(010)-oriented Sc3CoAg2 surface in Cmmm, #65, 20.5 Å film by HSE06 -> density of states within about 0.2 eV of the Fermi level 0.596 states/eV per atom
NbIr3 in Pm-3m, (311) surface, 5.9 Å film by BLYP -> density of states within about 0.2 eV of the Fermi level 1.126 states/eV per atom
(100)-oriented Sc4Ge2O surface in I4/mmm, #139, 8.3 Å film by r2SCAN -> density of states within about 0.2 eV of the Fermi level 0.943 states/eV per atom
Mg4AgGa5 in P4/mmm, #123 by PBEsol (remark: doubtful) -> density of states within about 0.2 eV of the Fermi level 0.320 states/eV per atom
CaPt2GeSi in P4/nmm, #129 by rev-vdW-DF2 -> density of states within about 0.2 eV of the Fermi level 0.455 states/eV per atom
(110)-oriented MoRh3Al2 surface in P4/mmm, #123, 4.0 Å film by HSE06 (remark: doubtful) -> density of states within about 0.2 eV of the Fermi level 0.663 states/eV per atom
LaRhSn2 in Cmcm, (001) surface, 6.9 Å film by HSE06 -> density of states within about 0.2 eV of the Fermi level 0.517 states/eV per atom
(001)-oriented Y2AgSe surface in Cmcm, #63, 4.1 Å film by HSE06 -> density of states within about 0.2 eV of the Fermi level 0.564 states/eV per atom